| Crystal | Symmetry | System | Theory | Result | experiment |
|---|---|---|---|---|---|
| Li2CdGeBr6 | R3 | - | PBEsol | bulk modulus B0 29 GPa | - |
| Cu2HgGeS2Se2 | Fmm2 | - | PET-OMAD-S (machine-learned potential) | mean atomic volume 21.0 Å³/atom | - |
| Pt2AgGa | P4/mmm | - | HSE06 | calculated band gap 0.00 eV | - |
| Cd2B | P-3m1 | on the lattice of Mg2B | r2SCAN+SOC | density of electronic states g(E) within roughly 0.2 eV on either side of the Fermi level 0.281 states/eV per atom | - |
| Bi2SO6 | C2/c | - | MACE-MPA-0+D3(BJ) (machine-learned potential) | bulk modulus B0 133 GPa | - |
| ZrScInAl | I4/mmm | - | PET-OMat-S (machine-learned potential) | ΔHf -0.39 eV/atom | - |
| Mg4SnS4Te | R3m | - | PET-OMat-S (machine-learned potential) | bulk modulus B0 58 GPa | - |
| LaTaN2O | Ima2 | - | HSE06 | calculated band gap 1.89 eV | LaTaN2O (phase not stated): optical gap = 2.0 eV (powder, diffuse reflectance onset) |